Calculated properties

Within G0W0@ωB97X-D3(BJ)//ωB97X-D3(BJ), gaseous LaCl2(OMe) (name: dichloro(methoxo)lanthanum) (remark: not checked against measurements) is found to have a binding energy of occupied level 13, counted from the highest, with levels of like energy grouped of 26.8 eV, a binding energy of occupied level 14, counted from the highest, with levels of like energy grouped of 26.9 eV and a binding energy of occupied level 15, counted from the highest, with levels of like energy grouped of 30.6 eV.
Within binary-encounter-Bethe (BEB) theory on Hartree-Fock orbitals with an ωB97M-V threshold, gaseous Cr(CO)5(OH2) (name: aquapentacarbonylchromium) (remark: not checked against measurements; its ionization threshold is unsure) is found to have a Maxwell-averaged electron ionisation rate coefficient ⟨σv⟩ at Te = 2 eV of 7.8e-16 m³/s, a Maxwell-averaged electron ionisation rate coefficient ⟨σv⟩ at Te = 3 eV of 4.1e-15 m³/s, a Maxwell-averaged electron ionisation rate coefficient ⟨σv⟩ at Te = 5 eV of 2.1e-14 m³/s and a Maxwell-averaged electron ionisation rate coefficient ⟨σv⟩ at Te = 10 eV of 1.1e-13 m³/s.
B solute at the Σ13 (510)/[001] symmetrical tilt grain boundary of bcc W (one solute atom per 0.77 nm²) was studied in r²SCAN (remark: only its sign was checked against measurements), where its Rice-Wang ΔW_sep per solute, most favorable free-surface site on either side of the fracture (< 0 embrittling) equals 0.71 eV and its ΔW_sep per unit area with the solute on its preferred fracture surface, at the most stable site equals 0.15 J m-2.
Hf incorporated on the Mg sublattice (Hf_Mg) in MgO (magnesia) (charge 0, spin 1, about C2h symmetry, nucleus: Mg with 6 O at 2.10 to 2.18 Å, 2.95 Å from the atom with the most spin, mean of 2 alike) was studied in DD-PBE0 on HSE06 geometries (remark: the isotropic part lacks core polarization), where its isotropic hyperfine constant a(²⁵Mg) equals -1.56 MHz and its ²⁵Mg axial hyperfine parameter b (A∥ = a + 2b) equals -0.37 MHz.
Ag diffusion along the coincidence interface of Cu(111) with β-Si3N4(0001) (matched at 9:1 surface cells, rotated by 0°, Si3N4 strained by -0.3% and -0.3%) was studied in RPBE (remark: the same calculation in r2SCAN missed its lab check; an idealized interface), where its Ea along [-101], with any defect formation energy included equals 1.40 eV and its Ea along [1-21], with any defect formation energy included equals 1.40 eV.
Within RPBE at r2SCAN's lattice, interstitial P in zinc-blende InP (F-43m) (charge +3, Td symmetry, local vibrational mode: the highest of 2 found about its light atoms, 3-fold degenerate, in a phonon gap) (remark: its lab check passed, but had no case like this; further local modes may be missing; may depend on the cell's size and k-points) is found to have a harmonic frequency of 266 cm-1.
Within HSE06-D3(BJ)//r2SCAN+rVV10 with a CCSD(T) cluster correction, the etch step (*O)2SiF(OH) + HF(g) + NH3(g) → (*O)2SiF2 + H2O(g) + NH3(g) (HF replacing OH, with NH3 as the proton's relay) on α-quartz SiO2(0001) with a geminal silanol density of 9.7 nm⁻² (1.44 nm² cell) (remark: r2SCAN+rVV10 missed its lab check on barriers; a higher saddle may lie on the way; the saddle covers only a later part of the step; the saddle may be that of another motion) is found to have an energy of the transition state with respect to the infinitely separated reactants of -0.46 eV.
An O atom (neighbours Zn at 1.92 Å (which has 4 O), Zn at 1.95 Å (4 O), Zn at 1.96 Å (4 O), In at 2.13 Å (5 O)) in a-InGaZnO (In:Ga:Zn = 2:1:2) (defect-free, quenched sample 5, 1 eV broadening, energy scale calibrated to ZnO's measured peak) was studied in r2SCAN with half a core hole (remark: such values missed their lab check; a learned potential made the glass), where its O K-edge onset energy (σ = 0.25 Mb) equals 532.17 eV, its centre of gravity of the oxygen K-edge X-ray absorption spectrum over 528–548 eV equals 539.32 eV, its energy of the 1st of 4 peaks in the oxygen K-edge X-ray absorption spectrum equals 534.2 eV, its absorption peak position E_peak at the O K edge (peak 2 of 4) equals 539.1 eV, its oxygen K-edge NEXAFS peak position (3rd peak out of 4) equals 540.9 eV and its X-ray absorption peak energy Ep (O K edge, 4th of 4 peaks) equals 543.9 eV.
The reaction BH3(g) → BH2* + H* (dissociative adsorption) at two neighbouring rebonded atoms at a step's foot (bare Ge and bare Ge) on H-covered Si(001)-(2×1) with rebonded SB step edges, apart from the reacting sites (4.73 nm² cell) was studied in HSE06-D3(BJ)//r2SCAN+rVV10 (remark: r2SCAN+rVV10 missed its lab check on barriers; a higher saddle may lie on the way; the saddle covers only a later part of the step; the saddle covers only part of the step), where its reverse barrier equals 0.52 eV.
W on Al's site in InAl3P4 (P-43m) (an ordered alloy) was studied in HSE, where its d_min(W–P), q = +2 equals 2.34 Å, its W off-site displacement, q = +2 equals 0.02 Å, its d_min(W–P), q = +1 equals 2.37 Å, its W off-site displacement, q = +1 equals 0.01 Å, its d_min(W–P), q = 0 equals 2.41 Å and its W off-site displacement, q = 0 equals 0.01 Å.
Within HSE06 ΔSCF on r2SCAN+rVV10 geometries, a C atom (bonded to 3 H and N; one of 2 alike) of intact adsorbed SiH3(NMe2) on clean AlN(10-10) (coverage 1.08 per nm²) (remark: its lab check passed, but had no case like this; at best metastable, as a reacted form is lower) is found to have a BE(C 1s) relative to E_vac of the surface prior to adsorption (single-line experimental calibration) of 290.33 eV.
the reaction CH4* → CH3* + H* on Si-terminated PtSi(011) (axes b < a < c) precovered with 3.8 CH3 per nm² (1.58 nm² cell) was studied in RPBE//rev-vdW-DF2 (remark: not checked against measurements), where its energy change of the surface reaction, each species adsorbed on its own equals -0.80 eV.